Compound & Space group & Method & Result \\
\hline
CaCuO₃Sr & C2/m & HSE06 hybrid DFT & calculated E_g 3.15 eV \\
C₂SnV₃ & P6₃/mmc & r2SCAN meta-GGA & d ln M/d ln V 3.16; inverse volume compressibility 189 GPa \\